Simulation summary

compound & symmetry & theory & result \\
\hline
Ca₃Zn₂Si₃ & No. 63 & r²SCAN & mean Bader basin volume (Ca) 14.6 Å³; mean Bader basin volume (Zn) 20.8 Å³; mean Bader basin volume (Si) 29.7 Å³ \\
CHKN2 & P212121 & r2SCAN+rVV10 & calculated band gap 4.40 eV \\
ZrNbSi & No. 129 & r²SCAN & plasma frequency 4.16 eV; rms Fermi velocity 5.34 ×10⁵ m/s; resistivity times mean free path 16.7 ×10⁻¹⁶ Ω m²; lowest plasma frequency 2.92 eV; highest plasma frequency 4.66 eV; resistivity times mean free path along best axis 14.2 ×10⁻¹⁶ Ω m² \\
CsNpSbO₆ & No. 74 & r²SCAN & sizes of spin moments (with spin-orbit coupling, Np) 0.94 μB \\
Rb₂Cu(H₂P₂O₇)₂·2H₂O & No. 2 & r2SCAN+U & mean Bader charge (Rb) 0.92 e; mean Bader charge (Cu) 1.39 e; mean Bader charge (H) 0.65 e; mean Bader charge (P) 3.87 e; mean Bader charge (O) -1.49 e \\
CuSe2O5 & C2/c & r2SCAN+rVV10 & electron density of states mass 8.4 m_e; effective density of conduction states at 300 K 6.1e+20 per cm³; distance to the next conduction band of its spin 0.00 eV; hole mass 4.6 m_e; hole density of states mass 3.5 m_e; effective density of valence states at 300 K 1.7e+20 per cm³ \\
Ce₂AlVO₆ & No. 14 & r2SCAN+U & site moments (Ce) 0.95 μB; site moments (V) 1.50 μB \\
NiPt₂Si₂ & No. 2 & r²SCAN & elastic constant (C44) 46.5 GPa; elastic constant (C55) 18.4 GPa; elastic constant (C66) 80.7 GPa; elastic constant (C14) 2.8 GPa; elastic constant (C15) -4.2 GPa; elastic constant (C16) -0.8 GPa \\
Ce₂Rh₃Be & No. 166 & r²SCAN & interband ε2 (3 eV) 22; interband ε2 (5 eV) 9.2 \\
Hf2PdPt3 & P4mm & r²SCAN & elastic constant (C11) 231 GPa; elastic constant (C12) 207 GPa; elastic constant (C13) 152 GPa; elastic constant (C33) 298 GPa; elastic constant (C44) 69.7 GPa; elastic constant (C66) 114 GPa \\
Zn₂Cr₃O₈ & No. 186 & r2SCAN+U & energy above hull 71 meV/atom; density 5.10 g/cm³ \\
Cd₃MnS₄ & No. 215 & r2SCAN+rVV10 & largest spin moment within a sphere 4.20 μB \\
NiRuPt₂ & No. 47 & r²SCAN & elastic constant (C11) 446 GPa; elastic constant (C12) 180 GPa; elastic constant (C13) 124 GPa; elastic constant (C22) 341 GPa; elastic constant (C23) 163 GPa; elastic constant (C33) 444 GPa \\
AgZnCo₂F₈ & No. 65 & r2SCAN+U shifted to the HSE06 gap & refractive index at long wavelengths 1.92; electronic permittivity 3.70; refractive index at 589 nm 1.72; birefringence at long wavelengths 0.199; birefringence at 589 nm 1.065; onset of direct absorption at 1 per μm 1.25 eV \\
BaAu2Si2 & Fddd & r²SCAN & states at Fermi level with spin-orbit coupling 0.28 per eV per atom \\
CaNiSn2 & P21/m & r²SCAN & unscreened plasma energy of free electrons 4.66 eV; least unscreened plasma energy over polarisations 4.34 eV; lowest plasmon 13.60 eV; sunlight absorbed by an opaque piece 46 %; daylight through a 10 nm film 34 %; width of hyperbolic range 0.00 eV \\
LaScGa₂ & No. 225 & r²SCAN & states at the Fermi level per eV per atom of its element (La 5d) 0.42; states at the Fermi level per eV per atom of its element (La 4f) 0.10; states at the Fermi level per eV per atom of its element (Sc 3d) 0.65; states at the Fermi level per eV per atom of its element (Ga 4s) 0.048; states at the Fermi level per eV per atom of its element (Ga 4p) 0.25 \\
YbMg₂Sb₂ & No. 164 & r2SCAN+rVV10 & shear modulus 31.2 GPa; Young's modulus 76.7 GPa; Poisson ratio 0.23; density 5.62 g/cm³; hydrostatic bulk modulus 46.7 GPa; universal anisotropy index 0.17 \\
Y2HfCo9 & R-3m & r²SCAN & electrons per atom (filled shells, Y 4d) 2.4; band centre from the Fermi level (filled shells, Y 4d) -2.49 eV; electrons per atom (filled shells, Hf 5d) 3.0; band centre from the Fermi level (filled shells, Hf 5d) -2.70 eV; electrons per atom (filled shells, Co 3d) 7.8; band centre from the Fermi level (filled shells, Co 3d) -2.56 eV \\
ZnIn₂VO₆ & No. 1 & HSE & calculated band gap 2.82 eV \\
V₂Os₂Al & No. 139 & r²SCAN & colour CIELAB (L*) 81; colour CIELAB (a*) -2; colour CIELAB (b*) -2; colour CIELAB (C*) 3 \\
NaTlCaF₆ & No. 102 & r²SCAN & distance to the next valence band 0.00 eV \\
ammonium heptafluoroprotactinate & No. 14 & HSE & calculated band gap 6.31 eV \\
SrBi2Se4 & Cmcm & r2SCAN+rVV10 & mean electron effective mass 0.21 electron masses \\
BaCu2P2S6 & P-1 & r²SCAN & distance to the next valence band 0.16 eV \\
MgAg₉Ga₂ & No. 123 & r²SCAN & shear modulus 22.8 GPa; Young's modulus 63.2 GPa; Poisson ratio 0.39; density 9.18 g/cm³; hydrostatic bulk modulus 94.1 GPa; universal anisotropy index 4.3 \\
Ag₆In₅Ga & No. 71 & r²SCAN & absorption of a small sphere in water (400 to 700 nm) 11 μm²/μm³; absorption of a small sphere in water (700 to 1350 nm) 1.6 μm²/μm³ \\
Y₃Cu₂ & No. 127 & r²SCAN & interband ε2 (3 eV) 9.3; interband ε2 (5 eV) 5.3 \\
K₂Y₂NpS₆ & No. 12 & r2SCAN+rVV10 & sizes of spin moments (with spin-orbit coupling, Np) 2.77 μB \\
strontium carbide & No. 12 & r²SCAN & distance to the next valence band 0.05 eV \\
C14H18Fe & P-1 & r2SCAN+rVV10 shifted to the HSE06 gap & refractive index at 589 nm (at 8° from b) 1.78; refractive index at 589 nm (nearly perpendicular to the ab plane) 1.89; refractive index at 589 nm (nearly perpendicular to the bc plane) 1.92 \\
La₂Zn₁₂Al₅ & No. 166 & r²SCAN & interband ε2 (0.5 eV) 88; interband ε2 (0.75 eV) 74; interband ε2 (1 eV) 60; interband ε2 (1.25 eV) 51; interband ε2 (1.5 eV) 42; interband ε2 (2 eV) 38 \\